DFT results

With DFT (PBE), we obtain for Ta2Mo8Ge3Si3 (C2) a DOS within ~0.4 eV of EF of 0.681 states/eV per atom.

With vdW-DF, we obtain for a neutral O vacancy in stishovite (SiO2) (P42/mnm) (under +1.2% of biaxial strain in the (001) plane, 24-atom cell, Si-rich) (remark: doubtful: it includes the strain energy of another functional's geometry) a defect formation energy of 2.38 eV.

Calculations on NRe2(10-10) (P6_3/mmc, hexagonal) (4.9 Å film) with DFT (PBEsol) yield a DOS within ~0.2 eV of EF of 0.561 states/eV per atom.

Calculations on Cd5STe4 (Imm2, orthorhombic) with PET-MAD-S 1.6 (machine-learned potential) yield a formation energy of -0.61 eV/atom.

With DFT-LDA, we obtain for Zr substituting for Sc in ScCu2InO4 (P-3m1) (1 in 4) a theoretical largest eigenvalue gap in the neighborhood of the Fermi level of 1.063 eV and a theoretical gap between the highest occupied and lowest unoccupied levels of 0.000 eV.

Calculations on a (001) film of In (about 7 Å thick, with Ag for the outermost In) with DFT (PBE) yield a workfunction of 3.97 eV.

With DFT (PBEsol), we obtain for CdHg7Te10Zn2 (P1, triclinic) a density of 7.326 g/cc, an average nearest-neighbour interatomic distance of 2.745 angstrom, an a-axis lattice constant of 7.868 angstrom, a b-axis lattice constant of 9.064 angstrom, a c of 10.18 angstrom and an average distance d_avg from Cd to the 4 nearest atoms of 2.809 angstrom.

Calculations on AsBe2CaP (C2/m, monoclinic) with PBE+D3 yield a hole effective mass (harmonic mean over directions) of 0.238 m_0 and a mixing enthalpy with respect to P-3m1 CaBe2P2 and P-3m1 CaBe2As2 of 3.628 meV per atom.

With SCAN, we obtain for a sheet of GeCrTe3 a magnetic moment per atom of 0.60 μ_B/atom.

Calculations on a two-dimensional structure of BiC2Nb (R3m, rhombohedral) (4 layers) with PET-OMat-S+D3(BJ) (machine-learned potential) yield a cleaving energy of 0.57 J/m2.

With DFT (PBE), we obtain for the N(O) defect (site 1 of 4) in Ag3Ba2LaO7 (Pmmm, orthorhombic) (14.3% N) an a-axis lattice constant of 4.065 angstrom, a b-axis lattice constant of 4.236 angstrom, a c of 12.44 angstrom, a ⟨dNN⟩ at the dopant site of 1.998 angstrom and a change in cell volume per atom of 0.276 %.

Calculations on a neutral Sb vacancy (site 1 of 2) in Ga3AsSb2 (P3m1) (24-atom cell) with DFT (PBEsol) yield an avg. 1NN radial relaxation around the defect (+ outward, − inward) of -0.268 angstrom and a largest atomic shift in the host crystal of 0.902 angstrom.